{"compound": "Mg2TaN3", "space_group": "C2/c", "method": "r2SCAN", "elastic shear modulus [GPa]": 161, "Young's modulus [GPa]": 384}
{"compound": "Ba2InNbO6", "space_group": "Fm-3m", "method": "r2SCAN", "elastic shear modulus [GPa]": 87, "Young's modulus [GPa]": 221}
{"compound": "Li3NbO4", "space_group": "Pmn21", "method": "r2SCAN", "elastic shear modulus [GPa]": 30.6, "Young's modulus [GPa]": 79.1}
{"compound": "RbScO₂", "space_group": "P6₃/mmc, #194", "method": "r2SCAN", "elastic shear modulus [GPa]": 62.9, "Young's modulus [GPa]": 158}
{"compound": "SrLa4Ti4O15", "space_group": "P-3c1", "method": "r2SCAN", "elastic shear modulus [GPa]": 84, "Young's modulus [GPa]": 216}
{"compound": "L10 FePd", "space_group": "P4/mmm", "method": "r2SCAN", "elastic shear modulus [GPa]": 73, "Young's modulus [GPa]": 193}
{"compound": "Nd₃TaO₇", "space_group": "Cmc2₁, #36", "method": "r2SCAN", "elastic shear modulus [GPa]": 73, "Young's modulus [GPa]": 185}
{"compound": "Mn8Be3B6", "space_group": "Cmmm", "method": "r2SCAN", "elastic shear modulus [GPa]": 145.4, "Young's modulus [GPa]": 335}